Task: estimate the SevenNet-0 (machine-learned potential) result for the (001) face of Sc<sub>5</sub>S<sub>2</sub> (C2/c) (slab thickness = 12.4 Å).
Answer: surface energy per unit area 1.03 J/m2

Q: What does PET-OMAD-S (machine-learned potential) give for the (110) surface of Ti5Ru4Rh (P4/mmm) (8.6 Å film)?
A: The surface energy per unit area is 2.39 J/m2.

Q: What does MACE-MPA-0 (machine-learned potential) give for the (10-10) face of PtCo<sub>4</sub>Fe (P6/mmm) (slab thickness = 3.5 Å)?
A: The surface energy per unit area is 2.23 J/m2.

Q: What does DFT-HSE06 give for the (110) face of CuW<sub>4</sub>Ta<sub>5</sub> (P4/mmm) (slab thickness = 6.8 Å) (remark: doubtful: it includes the strain energy of another functional's geometry)?
A: The surface energy per unit area is 3.07 J/m2.

Q: What does PET-OMAD-S (machine-learned potential) give for the (100) surface of K2CdSnS4 (I-4) (7.2 Å film)?
A: The surface energy per unit area is 0.21 J/m2.

Task: estimate the DFT-PBEsol result for the (010) surface of InGa4AsSb4 (Cm) (8.6 Å film).
Answer: surface energy per unit area 0.50 J/m2

Q: What does HSE12 give for the (11-20) face of ordered Mg<sub>0.5</sub>Zn<sub>0.5</sub>S (P3m1) (slab thickness = 3.9 Å) (remark: doubtful: it includes the strain energy of another functional's geometry)?
A: The surface energy per unit area is 0.43 J/m2.

Task: estimate the DFT (LDA) result for the (100) face of Sc<sub>5</sub>SbSe<sub>5</sub> (C2/m) (slab thickness = 5.8 Å) (remark: doubtful: it includes the strain energy of another functional's geometry).
Answer: surface energy per unit area 1.55 J/m2